Simulation summary

[DFT (r2SCAN)] Ag5 Pd1 Sn2 (No. 25): calculated density = 10.04 g/cm3, mean NN distance = 2.880 Å, cell length a = 4.764 Å, unit cell dimension b = 5.868 Å, unit-cell edge length c = 5.223 Å, average nearest-neighbor distance at the 12-coordinate Pd site = 2.946 Å
[r²SCAN+rVV10] Ga1 In3 S2 Se2 (No. 156), -2% isotropic strain within the (0001) plane: strain energy = 7.305 meV atom⁻¹, ⟨σ_∥⟩ (tension positive) = -2.200 GPa
[DFT (PBEsol)] InBi (indium bismuthide) (No. 194): bulk elastic modulus = 48 GPa
[AM05] Ca1 O6 Ru2 Sr1 (No. 38), uniaxial strain ∥ [001]: +1.6%: density of states within about 0.2 eV of the Fermi energy = 0.695 states/eV per atom
[PBE+D3(BJ)] Hf1 O8 Si2 Zr1 (No. 25), constrained to the HfZrTi2O8 lattice (remark: doubtful): harmonic average of the effective mass of holes over crystal directions = 1.812 m_e
[AM05] Nb5 P6 (No. 193), +1.5% isotropic strain within the (0001) plane: density of states within about 0.4 eV of the Fermi energy = 0.458 states/eV per atom
[PBE+U] Cr4 F2 O9 Pb2 (No. 12): net spin moment = 0.5 μB/atom
[DFT (PBEsol)] As1 Cl1 Cu1 Ga1 (No. 9), uniaxial strain ∥ [010]: +1.5%: calculated electronic band gap = 0.2 eV